First-principles data

- orthorhombic CaLa₃Pt₂ intermetallic (Pmc2₁, no. 26): r2SCAN meta-GGA formation energy -0.87 eV per atom
- rhombohedral SrAu₉Sn₂ intermetallic (R3̄m, no. 166): r2SCAN meta-GGA 450 nm reflectance 57 %, 550 nm reflectance 56 %, 633 nm reflectance 63 %, 650 nm reflectance 64 %